Computed values

## CaLa3Y3 (space group P-1)
r2SCAN results
field gradient Vzz (Ca): 0.67 ×10²¹ V/m²
field gradient's asymmetry (Ca): 0.73
quadrupole coupling size (Ca): 0.663 MHz
highest NQR line (Ca): 0.134 MHz

## tetragonal V2CsOS2 (space group P4/mmm, No. 123)
r2SCAN results
bulk modulus: 60 GPa

## triclinic FeLaCaSbO6 (space group P1, No. 1)
r2SCAN+U shifted to the HSE06 gap results
theoretical onset above band gap: 0.87 eV
onset of direct absorption at 10 per μm: 4.85 eV
direct absorption at 589 nm: 0.00 per μm
efficiency of an ideal solar cell 0.5 μm thick by direct absorption: 0.9 %

## Sc2PO (space group R-3m)
r2SCAN results
shear modulus: 77.0 GPa
Young's modulus: 193 GPa
Poisson ratio: 0.25
density: 3.88 g/cm³
hydrostatic bulk modulus: 130 GPa
universal anisotropy index: 0.30

## tetragonal HgTlNaF6 (space group P4_2nm, No. 102)
r2SCAN shifted to the HSE06 gap results
onset of direct absorption at 1 per μm: 4.06 eV
theoretical onset above band gap: 0.59 eV
onset of direct absorption at 10 per μm: 5.16 eV
direct absorption at 589 nm: 0.00 per μm
efficiency of an ideal solar cell 0.5 μm thick by direct absorption: 0.1 %

## orthorhombic AgGdBaSeS2 (space group Cmcm, No. 63)
HSE06 results
theoretical band gap: 2.35 eV

## monoclinic VRbP2S7 (space group C2, No. 5)
r2SCAN+rVV10 results
mean Bader charge (Rb): 0.86 e
mean Bader charge (V): 1.55 e
mean Bader charge (P): 1.60 e
mean Bader charge (S): -0.80 e

## orthorhombic Ti2Cr3La3Ba2O15 (space group Cmmm, No. 65)
r2SCAN+U results
nearest neighbours (Ti–O): 1.94 Å
nearest neighbours (Cr–O): 1.95 Å
nearest neighbours (La–O): 2.62 Å
nearest neighbours (Ba–O): 2.79 Å

## HfMoGa6 (space group P4/mmm)
r2SCAN results
volume: 15.8 Å³ per atom

## monoclinic Pb4B2O10S (space group P2_1/c, No. 14)
r2SCAN results
r2SCAN gap without the coupling: 3.49 eV
expt.: band gap = 4.03 eV (monoclinic)

## triclinic Eu2(C2O4)(HPO3)2·4H2O (space group P-1, No. 2)
r2SCAN results
bulk modulus: 42 GPa

## Ca2Ni3RuGe4 (space group P-4m2)
r2SCAN results
electrons per atom (filled shells, Ge 4p): 3.2
band centre from the Fermi level (filled shells, Ge 4p): -3.37 eV

## Ca3Ir (space group Pnma)
r2SCAN results
mean Bader charge (Ca): 1.13 e
mean Bader charge (Ir): -3.39 e

## monoclinic Rb3AsBr6 (space group P2_1/c, No. 14)
r2SCAN+rVV10 results
formation energy: -1.38 eV per atom

## SrUCl6 (space group R-3)
r2SCAN+U results
energy above hull: 23 meV/atom
density: 3.52 g/cm³

## monoclinic HfSe3O9 (space group Cc, No. 9)
HSE06 results
theoretical least direct gap: 5.45 eV
theoretical band gap with spin-orbit coupling: 5.42 eV
theoretical least direct gap with spin-orbit coupling: 5.43 eV